GaInAgNaTe4 (space group I-4) was studied in PET-OMat-S+D3(BJ) (machine-learned potential), where its polycrystalline shear wave velocity equals 1.001 km s⁻¹ and its θ_D^el equals 105.1 K.
Within MACE-MPA-0 (machine-learned potential), SrAs2Se2S2 (space group P1) is found to have a polycrystalline shear wave velocity of 1.544 km s⁻¹ and a θ_D^el of 166.5 K.
Within GGA-PBEsol, Mn2Ge (space group P-62m) is found to have a polycrystalline shear wave velocity of 2.863 km s⁻¹ and a θ_D^el of 403.2 K.
Within r²SCAN, TaTi2SiGe5 (space group C2) is found to have a polycrystalline shear wave velocity of 3.824 km s⁻¹ and a θ_D^el of 502.7 K.
ZnZr2HfO (space group Cmc21) was studied in MACE-MPA-0 (machine-learned potential), where its polycrystalline shear wave velocity equals 2.717 km s⁻¹ and its θ_D^el equals 353.0 K.
Within EAM (force field), Cu6Pt7NiCo2 (space group P1) is found to have a polycrystalline shear wave velocity of 1.864 km s⁻¹ and a θ_D^el of 267.1 K.
ordered Hf2.5Zr1.5InBi (space group Imm2) was studied in SevenNet-0 (machine-learned potential) (remark: doubtful: it relaxed to a cell whose proportions differ from the given one's by over 8%), where its polycrystalline shear wave velocity equals 1.503 km s⁻¹ and its θ_D^el equals 178.0 K.
Co8Mo (space group I4/mmm) was studied in GGA-PBEsol, where its polycrystalline shear wave velocity equals 3.542 km s⁻¹ and its θ_D^el equals 533.2 K.